First-principles data

Compound  System  Method  Remark  Isotropic Zr-91 hyperfine coupling of the atom with the most spin (charge state +1) [MHz]
near-interfacial V_O in an amorphous ZrO2/SiO2 bilayer, both layers amorphous  z = 3.0 Å into a-ZrO2 (z = 0 at interface 2), bonding neighbors: 4 Zr  hybrid DFT (HSE06)  one site in one model; this method missed its lab check  -137.0